Sn2PbGeSeTe3 (Pm, monoclinic) was studied in PBEsol, where its Ge–neighbour distance averaged over the 6 closest atoms equals 3.064 Å and its Pb–neighbour distance averaged over the 6 closest atoms equals 3.124 Å.
The point defect Ba_Ca in CaY2ZrAs4 (P2/m, monoclinic) (1-in-4 replacement) was studied in r2SCAN, where its average DOS within approximately ±0.4 eV of the Fermi level equals 0.148 states/eV per atom.
V substituting for Nb (site 1 of 2) in NbWS4 (Cm) (1 in 6) was studied in r2SCAN (remark: doubtful: it includes the strain energy of another functional's geometry), where its substitution energy equals 0.2 eV.
A neutral Al vacancy in MnCrAlO4 (Imma) (28-atom cell) was studied in DD-r2SCANH, where its calculated largest eigenvalue gap in the neighborhood of the Fermi level equals 2.024 eV, its calculated energy separation between the highest filled and lowest empty states equals 0.648 eV, its net spin magnetisation per cell equals 11 Bohr magnetons and its maximum spin magnetic moment on a single atom equals 4.220 Bohr magnetons.